Simulation summary

At the optB88-vdW level, alpha-Ti in P63/mmc shows a density of states within about 0.2 eV of the Fermi energy of 1.096 states/eV per atom and a mean Fermi velocity ⟨v_F⟩ of 2.703 10⁵ m/s.
At the DFT-PBE level, MgZn5Sb4 in P-42m (at 3 GPa) shows a theoretical band gap of 0.0 eV.
At the PBE+D3(BJ) level, SbOF in Pna21 (remark: without LO-TO splitting) shows an ω_max(Γ) of 672 cm^-1.
According to revPBE, Hg2BiCl in R3m has a density of states within about 0.2 eV of the Fermi energy of 0.196 states/eV per atom and a mean Fermi velocity ⟨v_F⟩ of 3.308 10⁵ m/s.